Computed values

amorphous HfO2 between TaN(001) electrodes, O atom (bonded to 5 Hf at 2.24 to 2.70 Å; 4.3 Å into the amorphous HfO2 from the electrode's outer plane) in a stack by LAK ΔSCF on r²SCAN geometries (remark: atoms' shifts narrowly missed their lab check; one small model of the interface; the oxide's binding energies are probably too high) → core-level O 1s binding energy (from the Fermi level, calibrated to one measured line) 531.40 eV
adsorbed CN on Ru(0001) by rev-vdW-DF2 (remark: this method missed its lab check) → formation energy (against CH4(g), NH3(g) and H2(g)) 1.68 eV
single Au atom on freestanding pristine monolayer 1T-SnS<sub>2</sub>, at its landing site by r²SCAN+rVV10 (remark: this method missed its lab check) → distance from the sheet's mid-plane 1.99 Å
reaction iPr-amd* → CH3CH(CH3)NC(CH3)NC(CH3)CH3* + H* on Cu(111), iPr-amd: N,N'-diisopropylacetamidinate by r²SCAN+rVV10//rev-vdW-DF2 (remark: the same calculation in rev-vdW-DF2 missed its lab check) → activation barrier from the adsorbed reactant 1.08 eV
CoCp(CO)2 adsorbed on amorphous HfO2 with 6.7 OH per nm², adsorbed as the whole molecule, 0.84 per square nanometre by r²SCAN+rVV10 (remark: one small patch, and a learned potential made the glass) → deformation energy of the surface 0.06 eV, deformation energy of the adsorbate 0.01 eV, interaction energy of the deformed adsorbate and surface -1.09 eV, nonlocal dispersion term of the adsorption energy -0.54 eV
dangling bond on an N atom bonded to three Ga, near the Si<sub>3</sub>N<sub>4</sub>–GaN(1-100) interface, 1.0 Å into the GaN from interface 2, total charge 0, reaction: N• + H2 → N-H + H by r2SCAN meta-GGA (remark: one path at one site in one model; the start was held apart, and is no minimum; a doubtful saddle; no saddle lies above both ends; more than one step, with one saddle converged; only H's modes are counted; not checked against measurements) → zero-point correction to the forward barrier (with hydrogen) 0.000 eV, zero-point correction to the forward barrier (with deuterium) 0.000 eV, zero-point correction to the reverse barrier (with hydrogen) 0.055 eV, zero-point correction to the reverse barrier (with deuterium) 0.039 eV, zero-point correction to the reaction energy (with hydrogen) -0.055 eV, zero-point correction to the reaction energy (with deuterium) -0.039 eV
gaseous ZrCl(NMe2), name: chloro(dimethylamido)zirconium by ωB97M-V//ωB97X-D3(BJ) (remark: a ground state's spin is unsure) → change in the cation's energy on relaxing from the neutral's geometry -0.22 eV, change in the anion's energy on relaxing from the neutral's geometry -0.08 eV
amorphous InGaZnO4, O atom (bonded to 2 In, 1 Ga and 1 Zn; to 1 In, 1 Ga and 1 Zn without the defect; 2.54 Å from the defect) at interstitial H (charge -1; as H on metal; nearest metals Zn at 1.6 Å, Zn at 1.7 Å, In at 3.2 Å, In at 3.2 Å and Ga at 3.3 Å) by LAK on r²SCAN geometries (remark: such values missed their lab check; a learned potential made the glass; usually not the lowest form at this charge) → quadrupole coupling C_Q of ¹⁷O -2.21 MHz
gas-phase reaction RhCp(CO)(N2) → RhCp(CO) + N2 by a collision-limit estimate on r²SCAN-D4//PBE0-D3(BJ) (remark: not checked against measurements; the program warned about an electronic state; a ground state's spin is unsure) → log10 of an upper bound on the high-pressure rate constant in s⁻¹ (200 °C) 3.6, log10 of an upper bound on the high-pressure rate constant in s⁻¹ (300 °C) 6.0, log10 of an upper bound on the high-pressure rate constant in s⁻¹ (400 °C) 7.7
C in Fd-3m, interstitial H, in its lowest form at each charge by HSE06 hybrid DFT → change in formation energy at a hydrostatic volume change of -1.5% (charge +1, Fermi level at the valence band top) 151 meV, change in formation energy at a hydrostatic volume change of +1.5% (charge +1, Fermi level at the valence band top) -155 meV, change in formation energy at -2% biaxial strain in the (001) plane in the most favourable orientation (charge +1, Fermi level at the valence band top) 483 meV, change in formation energy at +2% biaxial strain in the (001) plane in the most favourable orientation (charge +1, Fermi level at the valence band top) -122 meV, change in formation energy at -1% strain under uniaxial stress along [110] in the most favourable orientation (charge +1, Fermi level at the valence band top) 94 meV, change in formation energy at +1% strain under uniaxial stress along [110] in the most favourable orientation (charge +1, Fermi level at the valence band top) -81 meV
aqueous-phase oxidation of GeH(SiH<sub>3</sub>)<sub>2</sub>-SiH<sub>3</sub> (a model cluster for SiGe) with H<sub>2</sub>O<sub>2</sub> at the Ge-Si bond, 3 extra explicit waters, c(etchant) = 1 mol/L, oxidation in one step by LC-ωPBE-D3(BJ)/SMD//B3LYP-D4 (remark: this method missed its lab check) → Gibbs energy of the reactant complex relative to the separated reactants (25 °C) 31.3 kJ/mol, Gibbs energy of the transition state relative to the separated reactants (Ge-O forms, Si-O forms, Ge-Si breaks, O-O breaks and 4 H transfers, 25 °C) 148.4 kJ/mol, Gibbs energy of the product complex relative to the separated reactants (25 °C) -382.1 kJ/mol
rutile cell of 8 TiO<sub>2</sub> formula units with 1 Ti replaced with Bi and 1 H inserted interstitially, minimum-energy configuration among those examined, no residual stress, sp. gr. P1, rutile parent-cell axes (a ≤ b) by DFT-LDA (remark: the same calculation in r2SCAN+rVV10 missed its lab check; the cell is polar, so this may be a frozen ferroelectric's response; undoped rutile TiO2 comes out much too soft) → soft-mode frequency along a 204 cm-1, soft-mode frequency along b 123 cm-1, soft-mode frequency along c 107 cm-1, soft-mode share of the ionic permittivity along a 0.37, soft-mode share of the ionic permittivity along b 0.10, soft-mode share of the ionic permittivity along c 0.23
gaseous GaOI⁺, doublet, cation of: iodooxogallium by ωB97X-D3(BJ) → Hirshfeld charge on the Ga atom 0.84 e, Hirshfeld charge on the O atom -0.11 e, Hirshfeld charge on the I atom 0.27 e, Hirshfeld spin population on the Ga atom 0.05, Hirshfeld spin population on the O atom 0.95, Hirshfeld spin population on the I atom 0.00
zinc-blende GaAs in F-43m, Cl on As's site, charge +2, no free-carrier scattering, 1e20 defects/cm³, 300 K, relaxation-time approximation by PBEsol (partly with r²SCAN force constants) + T-matrix and Boltzmann transport (remark: the same calculation in r2SCAN missed its lab check on dopants that give free carriers; the defect's scattering is probably a little low) → phonon frequency (below which 50% of the heat is carried) 1.2 THz, phonon mean free path (below which 50% of the heat is carried) 200 nm
tetragonal P42/nmc phase of Hf<sub>0.5</sub>Zr<sub>0.5</sub>O<sub>2</sub> with La (6.25% of cation sites) and Ce (3.12% of cation sites), charge-balanced by vacancies on 1.56% of the O sublattice, cell and ions relaxed to zero stress, single Zr<sub>15</sub>Hf<sub>14</sub>La<sub>2</sub>CeO<sub>63</sub> SQS cell by r²SCAN+rVV10 → density 8.061 g/cm³, effective polar phonon frequency 212 cm-1
wurtzite-structure AlN with 25% of its cation sites occupied by Sc, (0001) film, -2% biaxial strain, one Al<sub>36</sub>Sc<sub>12</sub>N<sub>48</sub> SQS, single-domain by DFT-LDA (remark: not checked against measurements) → piezoelectric constant e33 1.83 C/m², piezoelectric constant e31 -0.82 C/m², piezoelectric constant e15 -0.44 C/m², piezoelectric constant e31,f of a clamped film -1.71 C/m²